Relaxed structures from a DFT study of interstitial Li at the Si core of the basal 30° Shockley partial in SiC (P63mc)

They can include metastable forms and reference structures, such as a clean host or a free molecule. Learned potentials proposed many of the starting structures, and made any amorphous part.

The defect in the dipole's cell (C448LiSi448, charge +3), relaxed in r2SCAN:
897
Lattice="19.1785 -20.1684 -0.681 18.2296 20.1684 0.7312 0 0 12.3107" pbc="T T T"
C 20.706 -0.314 0.028
Si 11.869 0.265 0.049
Si 17.146 0.312 0.04
Si 20.806 -2.204 0.141
C 15.4 -0.33 0.093
C 17.266 -17.957 0.181
Si 20.836 -17.332 0.19
C 20.885 -15.443 0.245
C 20.895 -5.356 0.246
Si 19.1 -4.732 0.233
C 19.05 -2.835 0.164
C 24.427 -2.805 0.195
Si 15.491 -2.218 0.198
Si 26.195 -2.154 0.201
C 15.55 -15.433 0.278
Si 19.116 -14.808 0.255
C 19.139 -12.914 0.288
C 24.501 -12.929 0.313
Si 15.588 -12.282 0.323
Si 20.926 -12.292 0.29
C 15.592 -10.402 0.324
C 20.93 -10.399 0.302
Si 17.37 -9.77 0.302
Si 22.712 -9.77 0.323
C 17.362 -7.878 0.286
C 22.704 -7.866 0.318
Si 15.582 -7.258 0.3
Si 20.914 -7.25 0.286
C 15.563 -5.374 0.274
Si 13.781 -4.753 0.314
Si 24.466 -4.712 0.282
C 13.744 -2.862 0.278
Si 10.249 -2.316 0.338
C 13.804 -12.9 0.362
C 10.257 -10.386 0.428
C 26.287 -10.407 0.384
Si 12.037 -9.767 0.376
Si 28.07 -9.779 0.449
C 12.033 -7.889 0.357
Si 10.253 -7.28 0.419
Si 26.282 -7.23 0.391
C 10.249 -5.411 0.423
C 26.277 -5.309 0.359
C 28.066 -7.86 0.473
Si 8.478 -4.781 0.496
Si 29.898 -4.718 0.53
C 8.486 -2.905 0.535
C 31.672 -5.351 0.588
C 29.938 -2.804 0.578
Si 4.998 -2.22 0.648
Si 8.666 0.248 0.592
C 3.217 -2.844 0.662
Si 31.76 -2.197 0.673
C 5.07 -0.327 0.746
C 31.863 -0.297 0.818
Si 3.324 0.312 0.773
Si 35.422 0.323 0.822
Si 30.141 0.355 0.886
C 3.423 2.202 0.87
Si 7.05 2.785 0.937
Si 33.747 2.852 0.949
C 8.847 2.114 0.989
C 30.195 2.246 1.015
C 7.089 4.684 0.994
Si 5.304 5.335 0.962
Si 7.112 7.853 1.039
Si 28.488 3.007 1.129
Si 10.698 5.293 1.122
Si 32.024 5.386 1.064
C 10.691 7.21 1.123
C 28.49 4.843 1.16
Si 26.706 5.441 1.245
C 26.707 7.306 1.236
Si 12.473 7.848 1.206
Si 28.486 7.917 1.174
C 12.465 9.752 1.214
Si 24.924 10.407 1.23
C 24.928 12.284 1.225
Si 12.475 12.913 1.243
C 25.002 2.255 1.332
C 12.498 4.683 1.26
C 23.183 4.755 1.332
Si 16.076 5.349 1.331
C 16.053 7.246 1.285
C 21.384 7.266 1.314
Si 17.827 7.877 1.307
Si 23.149 7.906 1.289
C 17.818 9.766 1.293
C 23.149 9.78 1.269
Si 14.249 10.385 1.261
Si 19.595 10.401 1.294
C 14.253 12.29 1.279
C 19.602 12.294 1.299
Si 17.828 12.914 1.306
Si 23.157 12.913 1.27
C 17.851 14.805 1.335
C 23.173 14.793 1.3
Si 16.083 15.435 1.331
Si 21.41 15.433 1.335
C 14.343 2.189 1.427
C 19.711 2.215 1.441
Si 12.524 2.785 1.357
Si 17.915 2.838 1.436
Si 23.215 2.875 1.386
C 17.867 4.726 1.365
Si 21.398 5.379 1.35
C 16.127 17.334 1.388
Si 17.924 17.963 1.408
Si 25.062 0.362 1.458
C 17.995 19.859 1.484
C 18.066 -0.322 1.588
C 23.351 -0.301 1.554
Si 14.453 0.299 1.606
Si 19.807 0.322 1.552
C 19.928 -17.96 1.714
Si 18.17 -17.327 1.731
C 16.396 -2.846 1.737
C 21.723 -2.826 1.701
Si 18.148 -2.211 1.693
Si 23.477 -2.192 1.688
C 12.665 -0.351 1.698
C 18.213 -15.44 1.788
Si 16.451 -14.801 1.818
Si 21.793 -14.817 1.794
C 21.817 -12.917 1.826
Si 18.253 -12.288 1.832
Si 23.606 -12.299 1.849
C 18.259 -10.401 1.839
Si 20.038 -9.77 1.838
C 14.694 -7.879 1.848
C 20.03 -7.872 1.827
Si 18.246 -7.253 1.819
C 18.226 -5.364 1.785
C 23.577 -5.343 1.82
Si 16.439 -4.738 1.796
Si 21.773 -4.727 1.779
C 27.199 -2.736 1.814
Si 12.828 -2.233 1.81
C 16.469 -12.912 1.852
Si 12.926 -12.265 1.913
C 12.927 -10.395 1.906
C 23.608 -10.399 1.869
Si 14.703 -9.766 1.867
Si 25.392 -9.771 1.913
C 25.386 -7.853 1.92
Si 12.913 -7.262 1.884
Si 23.593 -7.245 1.861
C 12.894 -5.378 1.869
Si 11.113 -4.755 1.945
Si 27.189 -4.686 1.898
Si 9.363 -9.767 1.977
C 9.362 -7.896 1.963
Si 7.588 -7.271 2.023
Si 28.967 -7.242 2.028
C 7.597 -5.398 2.046
C 28.976 -5.323 2.042
C 11.068 -2.83 1.952
Si 5.838 -4.747 2.104
Si 32.587 -4.732 2.149
Si 7.665 -2.257 2.117
Si 29.057 -2.2 2.102
C 5.874 -2.855 2.162
C 32.63 -2.827 2.211
Si 2.348 -2.208 2.211
C 7.825 -0.367 2.195
Si 34.439 -2.204 2.254
C 2.414 -0.314 2.288
C 34.519 -0.307 2.35
Si 0.666 0.319 2.308
Si 6.024 0.287 2.275
Si 27.623 0.63 2.263
C 29.235 -0.29 2.434
Si 32.778 0.335 2.375
C 6.124 2.174 2.443
Si 4.344 2.818 2.426
C 32.846 2.22 2.482
Si 31.109 2.878 2.548
C 4.393 4.712 2.485
Si 9.78 2.725 2.62
C 9.791 4.644 2.625
C 31.124 4.755 2.609
Si 8.001 5.305 2.558
C 8.008 7.219 2.584
C 27.621 2.401 2.699
Si 29.376 5.435 2.691
C 29.375 7.301 2.706
Si 9.793 7.842 2.652
C 9.787 9.753 2.678
Si 11.57 10.383 2.743
Si 25.846 2.949 2.83
C 25.826 4.804 2.805
Si 13.395 5.327 2.801
C 13.376 7.23 2.76
C 24.042 7.287 2.826
Si 15.154 7.863 2.812
Si 25.814 7.915 2.782
C 15.144 9.758 2.806
C 20.486 9.772 2.832
C 25.815 9.781 2.762
Si 16.926 10.393 2.829
Si 22.26 10.408 2.812
C 11.57 12.297 2.768
C 16.931 12.291 2.841
C 22.267 12.293 2.812
Si 15.155 12.91 2.827
Si 20.495 12.917 2.839
C 11.608 2.135 2.898
C 22.366 2.23 2.948
C 15.193 4.713 2.871
C 20.53 4.736 2.902
Si 18.742 5.363 2.896
Si 24.047 5.411 2.852
C 18.722 7.255 2.853
Si 20.491 7.889 2.85
C 15.178 14.807 2.855
C 20.515 14.803 2.868
Si 18.75 15.435 2.883
C 18.791 17.33 2.939
C 26.095 -0.257 3.032
C 17.041 2.206 2.983
Si 15.238 2.824 2.955
Si 20.573 2.852 2.965
C 15.408 -0.334 3.138
C 20.718 -0.312 3.116
Si 17.151 0.312 3.099
Si 22.455 0.341 3.071
C 19.054 -2.833 3.247
Si 20.812 -2.202 3.224
Si 26.158 -2.198 3.244
C 17.268 -17.958 3.26
Si 20.838 -17.333 3.266
C 20.886 -15.443 3.322
Si 19.116 -14.808 3.332
C 15.564 -5.375 3.349
C 20.896 -5.354 3.327
Si 19.101 -4.73 3.313
C 13.744 -2.866 3.336
C 24.414 -2.807 3.265
Si 15.491 -2.221 3.263
Si 11.792 0.255 3.298
C 15.551 -15.434 3.357
C 13.805 -12.901 3.44
C 19.14 -12.914 3.366
C 24.499 -12.925 3.39
Si 15.588 -12.283 3.399
Si 20.926 -12.292 3.367
C 15.592 -10.402 3.399
C 20.931 -10.399 3.38
Si 17.37 -9.77 3.379
Si 22.712 -9.77 3.402
C 12.033 -7.89 3.434
C 17.362 -7.879 3.362
C 22.705 -7.865 3.398
Si 15.582 -7.259 3.378
Si 20.915 -7.249 3.365
C 26.28 -5.302 3.434
Si 13.782 -4.756 3.386
Si 24.464 -4.72 3.357
C 10.256 -10.387 3.508
C 26.287 -10.407 3.461
Si 12.037 -9.768 3.452
Si 28.071 -9.779 3.527
Si 10.252 -7.281 3.487
Si 26.283 -7.23 3.468
C 10.248 -5.414 3.493
C 28.067 -7.858 3.551
Si 8.476 -4.787 3.585
Si 29.902 -4.729 3.61
C 8.474 -2.915 3.646
Si 10.229 -2.315 3.599
C 31.675 -5.355 3.666
C 3.217 -2.843 3.733
C 29.941 -2.814 3.673
Si 4.999 -2.22 3.717
Si 31.766 -2.198 3.756
C 5.079 -0.326 3.79
Si 3.328 0.312 3.83
Si 8.593 0.262 3.841
Li 27.892 -0.874 3.945
C 31.873 -0.299 3.906
Si 35.425 0.322 3.904
Si 30.167 0.378 3.948
C 3.425 2.201 3.944
Si 7.036 2.801 4.021
Si 33.749 2.852 4.027
Si 5.3 5.34 4.04
C 8.812 2.138 4.085
C 30.216 2.245 4.097
C 7.081 4.694 4.074
Si 32.025 5.385 4.141
Si 7.111 7.853 4.117
C 10.218 -0.506 4.161
Si 28.506 2.956 4.208
C 28.486 4.807 4.249
Si 10.7 5.293 4.196
C 10.691 7.21 4.199
C 12.504 4.687 4.331
Si 26.709 5.43 4.324
C 26.709 7.298 4.315
Si 12.473 7.847 4.283
Si 28.486 7.917 4.254
C 12.465 9.751 4.292
C 23.149 9.779 4.346
Si 14.25 10.384 4.338
Si 24.924 10.407 4.307
C 24.928 12.284 4.301
Si 12.476 12.91 4.321
Si 23.158 12.913 4.346
C 25.015 2.273 4.406
Si 12.536 2.795 4.428
C 17.866 4.725 4.442
C 23.185 4.757 4.409
Si 16.074 5.348 4.409
Si 21.399 5.38 4.428
C 16.053 7.245 4.363
C 21.385 7.267 4.392
Si 17.826 7.877 4.385
Si 23.15 7.905 4.367
C 17.818 9.765 4.371
Si 19.595 10.401 4.372
C 14.254 12.289 4.356
C 19.603 12.293 4.377
Si 17.828 12.914 4.384
C 17.851 14.805 4.413
C 23.173 14.794 4.373
Si 16.084 15.434 4.41
Si 21.41 15.433 4.41
Si 25.126 0.405 4.523
C 14.359 2.191 4.499
C 19.709 2.215 4.518
Si 17.913 2.837 4.513
Si 23.217 2.88 4.462
C 16.128 17.333 4.468
Si 17.925 17.963 4.488
C 23.408 -0.292 4.632
Si 19.801 0.322 4.631
C 17.997 19.858 4.567
C 18.05 -0.32 4.666
Si 14.537 0.298 4.668
C 19.931 -17.961 4.792
Si 18.172 -17.328 4.809
C 16.386 -2.842 4.816
C 21.741 -2.818 4.782
Si 18.143 -2.209 4.772
Si 23.503 -2.186 4.784
C 12.849 -0.366 4.754
C 18.214 -15.44 4.866
Si 16.452 -14.8 4.896
Si 21.79 -14.813 4.872
C 16.469 -12.911 4.93
C 21.816 -12.915 4.904
Si 18.254 -12.288 4.91
Si 23.606 -12.299 4.928
C 18.258 -10.401 4.917
C 23.609 -10.399 4.947
Si 14.708 -9.773 4.944
Si 20.038 -9.77 4.916
C 14.705 -7.892 4.925
C 20.029 -7.872 4.905
Si 18.244 -7.253 4.896
Si 23.594 -7.242 4.94
C 12.928 -5.417 4.946
C 18.223 -5.363 4.862
C 23.582 -5.337 4.901
Si 16.434 -4.737 4.874
Si 21.779 -4.722 4.858
C 27.207 -2.726 4.902
Si 12.873 -2.26 4.884
Si 12.926 -12.267 4.991
C 12.927 -10.395 4.984
Si 25.392 -9.77 4.991
C 9.364 -7.888 5.042
C 25.387 -7.852 4.997
Si 12.93 -7.282 4.962
Si 11.153 -4.835 5.019
Si 27.188 -4.686 4.979
C 11.168 -3.007 5.021
Si 9.364 -9.763 5.054
Si 7.587 -7.272 5.102
Si 28.967 -7.244 5.108
C 7.589 -5.403 5.126
C 28.976 -5.323 5.123
Si 5.828 -4.753 5.183
Si 32.588 -4.735 5.229
C 5.842 -2.868 5.241
Si 7.601 -2.25 5.198
C 32.631 -2.83 5.293
Si 29.088 -2.267 5.253
Si 2.356 -2.209 5.289
Si 34.44 -2.206 5.334
C 7.613 -0.357 5.295
C 2.434 -0.313 5.365
C 29.165 -0.29 5.437
C 34.519 -0.308 5.431
Si 0.676 0.318 5.387
Si 5.928 0.303 5.366
Si 32.781 0.335 5.454
C 6.099 2.188 5.523
Si 4.334 2.83 5.506
C 32.85 2.22 5.564
Si 31.118 2.882 5.628
C 4.387 4.72 5.563
Si 8.003 5.306 5.635
Si 9.799 2.738 5.687
C 9.797 4.651 5.702
C 31.126 4.755 5.688
C 8.008 7.22 5.661
Si 9.793 7.841 5.729
C 27.608 2.36 5.793
Si 29.376 5.428 5.767
C 13.375 7.227 5.839
C 29.375 7.295 5.783
C 9.787 9.752 5.756
C 25.816 9.782 5.839
Si 11.57 10.383 5.821
C 11.57 12.297 5.846
C 10.244 -0.514 5.9
Si 27.641 0.581 5.898
Si 25.825 2.947 5.925
C 25.828 4.797 5.887
Si 13.393 5.323 5.882
Si 24.045 5.41 5.932
C 18.722 7.256 5.931
C 24.044 7.286 5.904
Si 15.153 7.862 5.89
Si 20.491 7.889 5.928
Si 25.815 7.915 5.859
C 15.144 9.757 5.884
C 20.486 9.772 5.909
Si 16.925 10.392 5.907
Si 22.26 10.408 5.889
C 16.931 12.29 5.918
C 22.268 12.294 5.889
Si 15.155 12.909 5.905
Si 20.495 12.917 5.916
C 15.178 14.806 5.934
C 20.517 14.803 5.946
C 11.639 2.154 5.958
C 22.368 2.232 6.021
Si 15.234 2.823 6.035
Si 20.573 2.852 6.041
C 15.191 4.712 5.951
C 20.531 4.737 5.978
Si 18.742 5.363 5.973
Si 18.751 15.436 5.962
C 18.795 17.331 6.017
Si 22.466 0.344 6.144
C 17.038 2.206 6.064
C 15.399 -0.33 6.248
C 20.726 -0.31 6.184
C 26.075 -0.26 6.179
Si 11.868 0.265 6.205
Si 17.145 0.312 6.194
C 17.269 -17.957 6.339
Si 20.837 -17.332 6.346
C 19.057 -2.832 6.321
Si 20.816 -2.201 6.3
C 15.552 -15.433 6.435
C 20.886 -15.443 6.4
Si 19.116 -14.807 6.411
C 19.14 -12.913 6.443
Si 20.926 -12.291 6.445
C 17.361 -7.878 6.441
Si 20.916 -7.248 6.442
C 15.563 -5.374 6.429
C 20.898 -5.353 6.402
Si 19.102 -4.73 6.389
Si 24.474 -4.706 6.438
C 13.743 -2.862 6.434
C 24.454 -2.791 6.351
Si 15.491 -2.218 6.353
Si 26.235 -2.171 6.395
C 13.805 -12.901 6.518
C 24.501 -12.929 6.468
Si 15.588 -12.282 6.478
C 15.592 -10.402 6.48
C 20.931 -10.399 6.458
C 26.287 -10.407 6.539
Si 12.037 -9.768 6.531
Si 17.37 -9.77 6.457
Si 22.712 -9.769 6.479
C 12.032 -7.89 6.513
C 22.705 -7.863 6.475
Si 15.581 -7.259 6.455
Si 26.284 -7.23 6.546
C 26.283 -5.304 6.512
Si 13.781 -4.753 6.469
Si 10.249 -2.316 6.493
C 10.256 -10.388 6.584
Si 28.071 -9.78 6.605
C 28.067 -7.86 6.629
Si 10.252 -7.28 6.574
C 10.249 -5.411 6.578
C 31.675 -5.357 6.746
Si 8.478 -4.781 6.651
Si 29.903 -4.738 6.702
C 8.486 -2.905 6.691
Si 8.666 0.248 6.747
C 3.217 -2.844 6.817
C 29.953 -2.821 6.781
Si 4.998 -2.22 6.804
Si 31.77 -2.204 6.84
C 5.071 -0.327 6.902
Si 3.324 0.312 6.929
C 31.847 -0.301 6.97
Si 35.424 0.323 6.983
Si 30.144 0.381 7.036
C 3.423 2.202 7.025
C 8.847 2.114 7.145
Si 7.05 2.785 7.092
Si 33.751 2.853 7.107
C 7.089 4.684 7.15
Si 5.304 5.335 7.117
C 30.209 2.249 7.171
Si 32.026 5.386 7.22
Si 7.112 7.853 7.195
Si 28.508 2.971 7.315
C 28.481 4.81 7.326
Si 10.698 5.293 7.277
C 10.69 7.21 7.278
Si 28.486 7.916 7.33
C 12.498 4.683 7.415
Si 26.704 5.432 7.407
C 16.053 7.246 7.441
C 26.708 7.298 7.393
Si 12.473 7.847 7.361
Si 23.15 7.905 7.445
C 12.465 9.751 7.37
C 17.818 9.766 7.448
C 23.149 9.779 7.424
Si 14.25 10.384 7.416
Si 19.595 10.401 7.449
Si 24.924 10.406 7.385
C 14.254 12.288 7.434
C 24.928 12.283 7.38
Si 12.477 12.908 7.4
Si 23.157 12.913 7.426
C 24.997 2.268 7.493
Si 12.524 2.785 7.512
Si 23.205 2.881 7.544
C 17.867 4.726 7.519
C 23.182 4.758 7.487
Si 16.075 5.35 7.486
Si 21.396 5.381 7.506
C 21.384 7.267 7.47
Si 17.826 7.877 7.462
C 19.603 12.293 7.455
Si 17.828 12.914 7.462
C 17.851 14.805 7.491
C 23.173 14.793 7.455
Si 16.084 15.434 7.488
Si 21.41 15.432 7.49
C 16.129 17.333 7.547
C 14.343 2.19 7.582
C 19.71 2.216 7.593
Si 17.914 2.839 7.589
Si 17.925 17.962 7.566
C 17.997 19.858 7.643
C 18.065 -0.321 7.738
C 23.377 -0.296 7.712
Si 19.805 0.323 7.702
Si 25.081 0.397 7.652
Si 18.148 -2.21 7.847
Si 14.452 0.299 7.76
C 19.929 -17.96 7.87
Si 18.172 -17.326 7.887
C 18.214 -15.439 7.944
Si 21.794 -14.816 7.949
C 18.226 -5.364 7.939
Si 21.779 -4.722 7.935
C 16.396 -2.845 7.891
C 21.74 -2.82 7.858
Si 23.504 -2.19 7.86
C 12.665 -0.351 7.853
Si 16.452 -14.8 7.974
C 16.47 -12.912 8.007
C 21.818 -12.917 7.982
Si 18.254 -12.288 7.987
Si 23.606 -12.299 8.004
C 18.259 -10.401 7.994
C 23.609 -10.399 8.024
Si 14.703 -9.767 8.022
Si 20.038 -9.77 7.993
C 14.694 -7.879 8.003
C 20.03 -7.872 7.981
Si 12.913 -7.262 8.039
Si 18.246 -7.253 7.973
Si 23.595 -7.24 8.017
C 12.894 -5.378 8.024
C 23.584 -5.335 7.976
Si 16.439 -4.738 7.951
C 27.196 -2.745 7.991
Si 12.828 -2.233 7.965
Si 12.926 -12.266 8.067
C 12.927 -10.395 8.062
Si 9.363 -9.766 8.131
Si 25.392 -9.77 8.068
C 9.361 -7.895 8.118
C 25.387 -7.852 8.074
Si 11.113 -4.755 8.1
Si 27.186 -4.689 8.065
C 11.067 -2.83 8.107
Si 7.588 -7.271 8.178
Si 28.966 -7.245 8.188
C 7.597 -5.398 8.201
C 28.972 -5.328 8.204
Si 5.838 -4.747 8.26
Si 32.587 -4.732 8.309
C 5.875 -2.855 8.317
Si 7.665 -2.257 8.272
Si 29.016 -2.193 8.287
C 32.631 -2.826 8.374
Si 2.349 -2.208 8.367
Si 34.438 -2.205 8.413
C 7.825 -0.367 8.35
C 2.415 -0.314 8.444
Si 6.025 0.287 8.431
C 29.145 -0.275 8.501
C 34.507 -0.307 8.505
Si 0.667 0.319 8.465
Si 32.763 0.338 8.536
C 6.124 2.174 8.598
C 32.844 2.221 8.64
Si 4.344 2.818 8.582
C 4.393 4.712 8.64
Si 31.112 2.881 8.715
Si 8.001 5.305 8.713
C 8.008 7.219 8.739
Si 9.78 2.725 8.775
C 9.792 4.644 8.78
C 31.124 4.755 8.764
Si 29.375 5.432 8.849
Si 9.793 7.842 8.807
C 9.787 9.752 8.834
Si 27.599 0.549 8.912
C 27.593 2.343 8.866
C 13.376 7.23 8.916
C 29.375 7.297 8.857
Si 25.813 7.915 8.937
C 25.814 9.781 8.916
Si 11.57 10.383 8.9
C 11.569 12.296 8.924
Si 25.816 2.944 9.01
C 15.193 4.713 9.026
C 25.824 4.797 8.966
Si 13.395 5.327 8.956
Si 24.043 5.411 9.011
C 18.721 7.256 9.009
C 24.042 7.286 8.982
Si 15.154 7.864 8.967
Si 20.49 7.89 9.006
C 15.144 9.758 8.962
C 20.485 9.772 8.987
Si 16.925 10.393 8.985
Si 22.26 10.408 8.967
C 16.931 12.291 8.996
C 22.267 12.293 8.967
Si 15.155 12.91 8.983
Si 20.495 12.917 8.994
C 15.177 14.807 9.012
C 20.515 14.802 9.023
Si 18.75 15.435 9.039
C 11.608 2.135 9.054
C 17.041 2.206 9.138
C 22.356 2.232 9.1
Si 15.238 2.824 9.11
Si 20.567 2.853 9.119
C 20.527 4.738 9.057
Si 18.741 5.364 9.051
C 18.792 17.33 9.095
C 26.038 -0.267 9.24
Si 22.439 0.341 9.224
C 15.407 -0.334 9.292
C 20.705 -0.313 9.259
Si 17.149 0.311 9.251
C 17.267 -17.957 9.415
Si 20.838 -17.333 9.421
C 19.053 -2.834 9.399
C 24.444 -2.796 9.432
Si 15.491 -2.222 9.417
Si 20.811 -2.202 9.376
C 15.551 -15.433 9.512
C 20.887 -15.443 9.478
Si 19.117 -14.808 9.488
C 19.14 -12.913 9.521
C 24.499 -12.926 9.545
Si 20.926 -12.292 9.522
C 20.931 -10.399 9.535
Si 17.37 -9.77 9.534
C 17.362 -7.879 9.517
Si 15.582 -7.259 9.532
Si 20.915 -7.249 9.519
C 15.563 -5.375 9.504
C 20.896 -5.355 9.479
Si 13.782 -4.756 9.541
Si 19.101 -4.731 9.467
Si 24.471 -4.708 9.517
C 13.744 -2.866 9.49
Si 26.222 -2.168 9.471
Si 11.792 0.255 9.453
C 13.805 -12.9 9.595
Si 15.588 -12.282 9.554
C 15.592 -10.402 9.554
C 26.287 -10.407 9.617
Si 12.037 -9.767 9.607
Si 22.713 -9.769 9.556
C 12.033 -7.89 9.59
C 22.705 -7.864 9.551
Si 10.252 -7.281 9.642
Si 26.282 -7.231 9.625
C 10.248 -5.414 9.648
C 26.279 -5.31 9.594
C 10.256 -10.385 9.661
Si 28.07 -9.78 9.683
C 28.065 -7.862 9.708
Si 8.476 -4.787 9.74
C 31.668 -5.348 9.823
Si 29.892 -4.711 9.772
C 8.474 -2.915 9.801
C 29.921 -2.789 9.828
Si 10.229 -2.314 9.754
C 3.218 -2.843 9.889
Si 5 -2.22 9.873
Si 31.745 -2.196 9.911
C 5.08 -0.326 9.945
C 31.826 -0.293 10.049
Si 3.329 0.312 9.985
Si 8.594 0.262 9.996
Si 35.421 0.324 10.058
Si 30.107 0.388 10.148
C 3.426 2.201 10.1
C 8.812 2.138 10.241
C 30.196 2.257 10.249
Si 7.036 2.801 10.177
Si 33.748 2.853 10.185
C 7.082 4.694 10.229
Si 5.3 5.34 10.196
C 10.219 -0.506 10.317
Si 32.025 5.386 10.298
Si 7.111 7.853 10.272
Si 28.482 2.967 10.398
C 28.481 4.815 10.396
Si 10.7 5.293 10.352
C 10.691 7.209 10.355
Si 12.473 7.847 10.439
Si 28.485 7.919 10.406
C 12.465 9.751 10.448
C 12.504 4.687 10.486
Si 26.704 5.435 10.484
C 16.052 7.245 10.519
C 21.383 7.268 10.547
C 26.708 7.302 10.47
Si 17.826 7.877 10.54
Si 23.149 7.906 10.523
C 17.817 9.766 10.526
C 23.149 9.78 10.501
Si 14.249 10.385 10.494
Si 19.595 10.401 10.527
Si 24.924 10.408 10.462
C 14.251 12.291 10.512
C 19.602 12.293 10.533
C 24.928 12.285 10.456
Si 12.473 12.914 10.477
Si 17.828 12.914 10.54
Si 23.158 12.913 10.501
C 23.173 14.794 10.528
C 24.985 2.261 10.567
Si 12.537 2.795 10.583
Si 23.204 2.879 10.62
C 17.865 4.725 10.598
C 23.179 4.758 10.565
Si 16.074 5.348 10.565
Si 21.396 5.381 10.583
C 17.851 14.805 10.569
Si 16.084 15.435 10.566
Si 21.41 15.433 10.565
C 16.13 17.333 10.623
Si 17.925 17.963 10.643
Si 25.058 0.377 10.718
C 14.36 2.191 10.654
C 19.706 2.215 10.673
Si 17.911 2.837 10.669
C 17.994 19.859 10.721
C 18.046 -0.321 10.819
C 23.345 -0.295 10.771
Si 14.538 0.298 10.823
Si 19.794 0.321 10.782
C 19.931 -17.96 10.946
C 21.73 -2.825 10.934
Si 18.14 -2.21 10.925
Si 23.489 -2.187 10.931
C 12.85 -0.366 10.91
Si 18.172 -17.327 10.964
C 18.214 -15.44 11.021
Si 21.79 -14.813 11.028
C 18.222 -5.364 11.016
Si 16.434 -4.737 11.029
Si 21.776 -4.725 11.012
C 16.384 -2.842 10.97
Si 12.874 -2.26 11.039
Si 16.451 -14.8 11.052
C 16.469 -12.911 11.085
C 21.816 -12.915 11.06
Si 12.927 -12.263 11.144
Si 18.254 -12.288 11.065
Si 23.606 -12.299 11.083
C 12.928 -10.393 11.139
C 18.258 -10.401 11.072
C 23.608 -10.399 11.102
Si 14.708 -9.772 11.099
Si 20.038 -9.77 11.071
Si 25.392 -9.771 11.146
C 14.706 -7.892 11.081
C 20.029 -7.873 11.059
Si 12.93 -7.282 11.117
Si 18.244 -7.253 11.051
Si 23.594 -7.242 11.094
C 12.928 -5.417 11.101
C 23.58 -5.34 11.053
Si 27.185 -4.683 11.141
C 27.192 -2.743 11.062
Si 9.364 -9.762 11.21
C 9.364 -7.887 11.197
C 25.386 -7.854 11.153
Si 11.153 -4.834 11.174
C 11.168 -3.007 11.177
Si 7.587 -7.272 11.258
Si 28.966 -7.241 11.262
C 7.589 -5.403 11.281
C 28.972 -5.323 11.277
Si 5.828 -4.753 11.338
Si 32.585 -4.729 11.383
C 5.842 -2.868 11.397
C 32.628 -2.825 11.441
Si 2.356 -2.208 11.444
Si 7.602 -2.25 11.354
Si 29.013 -2.164 11.36
Si 34.435 -2.203 11.485
C 7.614 -0.357 11.45
C 2.434 -0.313 11.52
Si 0.675 0.318 11.54
Si 5.928 0.303 11.522
C 29.141 -0.259 11.628
C 34.508 -0.306 11.578
Si 32.765 0.339 11.608
C 6.1 2.188 11.678
C 32.841 2.222 11.715
Si 4.334 2.83 11.662
C 4.387 4.72 11.718
Si 9.799 2.738 11.842
Si 31.105 2.88 11.79
C 31.123 4.757 11.841
Si 8.003 5.306 11.79
C 8.008 7.22 11.817
C 27.585 2.39 11.926
C 9.797 4.651 11.857
Si 29.377 5.441 11.918
C 29.376 7.304 11.932
Si 9.793 7.841 11.885
C 9.787 9.752 11.911
C 25.818 4.806 12.041
Si 13.393 5.323 12.037
C 13.375 7.227 11.995
Si 15.153 7.863 12.045
Si 25.813 7.918 12.014
C 15.143 9.758 12.039
C 25.815 9.785 11.994
Si 11.57 10.384 11.977
Si 22.26 10.408 12.045
C 11.569 12.298 12.001
C 22.268 12.294 12.045
C 10.244 -0.514 12.056
C 11.639 2.154 12.113
Si 25.825 2.949 12.068
C 15.191 4.712 12.107
C 20.528 4.737 12.134
Si 18.742 5.364 12.128
Si 24.042 5.414 12.087
C 18.722 7.256 12.086
C 24.041 7.29 12.059
Si 20.49 7.889 12.083
C 20.486 9.773 12.065
Si 16.925 10.393 12.062
C 16.93 12.291 12.074
Si 15.154 12.911 12.06
Si 20.495 12.917 12.072
C 15.176 14.808 12.088
C 20.517 14.804 12.101
Si 18.751 15.436 12.117
C 25.944 -0.287 12.234
Si 27.576 0.57 12.243
C 17.039 2.206 12.221
C 22.359 2.23 12.18
Si 15.234 2.823 12.191
Si 20.57 2.852 12.197
C 18.795 17.331 12.172
Si 22.44 0.339 12.295
